First-principles data

According to DFT (r2SCAN), SrMnO2 in Pna21 has a largest local moment of 3.82 μ_B, a net magnetization of 0.00 T and an energy gain of the FM state over the most stable alternative spin configuration of -106 meV per magnetic atom. At the r2SCAN+rVV10 level, V4SiAs4 in P21/m shows a largest local moment of 1.53 μ_B, a net magnetization of 0.00 T, a magnitude of the spin polarisation P at the Fermi energy of 0.00 % and an energy gain of the FM state over the most stable alternative spin configuration of -74 meV per magnetic atom. According to DFT (r2SCAN), YMn3Au2 in P6/mmm (remark: the magnetic order is undecided) has a largest local moment of 4.00 μ_B, a net magnetization of 0.42 T, a magnitude of the spin polarisation P at the Fermi energy of 8 % and an energy gain of the FM state over the most stable alternative spin configuration of -135 meV per magnetic atom. At the r2SCAN+U+rVV10 level, Fe(OH)3·H2O in R3 (remark: the magnetic order is undecided) shows a largest local moment of 4.04 μ_B, a net magnetization of 0.23 T and an energy gain of the FM state over the most stable alternative spin configuration of -82 meV per magnetic atom. According to r2SCAN+rVV10, YRuO4(O2)Cl in P-1 has a largest local moment of 0.71 μ_B and a net magnetization of 0.00 T. At the DFT (r2SCAN) level, MgFeGa in Cmcm shows a largest local moment of 2.67 μ_B, a net magnetization of 0.00 T, a magnitude of the spin polarisation P at the Fermi energy of 0.00 % and an energy gain of the FM state over the most stable alternative spin configuration of -72 meV per magnetic atom. At the DFT (r2SCAN) level, Ag2BiSnO6 in C2 shows a largest local moment of 0.30 μ_B, a net magnetization of 0.00 T and an energy gain of the FM state over the most stable alternative spin configuration of -26 meV per magnetic atom. According to r2SCAN+U, LuCuMn2O4 in P-3m1 has a largest local moment of 4.00 μ_B, a net magnetization of 0.00 T and an energy gain of the FM state over the most stable alternative spin configuration of -83 meV per magnetic atom. At the DFT (PBEsol) level, MnNi4Al6 in Immm shows a largest local moment of 1.63 μ_B, a net magnetization of 0.00 T, a magnitude of the spin polarisation P at the Fermi energy of 0.00 % and an energy gain of the FM state over the most stable alternative spin configuration of -23 meV per magnetic atom. At the DFT (r2SCAN) level, ordered NiGa0.5Al1.5O4 in C2221 shows a largest local moment of 1.63 μ_B, a net magnetization of 0.00 T and an energy gain of the FM state over the most stable alternative spin configuration of -5 meV per magnetic atom. At the LAK level, Ca2AuRuO6 in Imma (remark: the magnetic order is undecided) shows a largest local moment of 1.61 μ_B, a net magnetization of 0.26 T and an energy gain of the FM state over the most stable alternative spin configuration of -5 meV per magnetic atom. At the DFT (r2SCAN) level, Cr4Si3 in P2/m (remark: the magnetic order is undecided) shows a largest local moment of 2.64 μ_B, a net magnetization of 0.00 T, a magnitude of the spin polarisation P at the Fermi energy of 0.00 % and an energy gain of the FM state over the most stable alternative spin configuration of -29 meV per magnetic atom.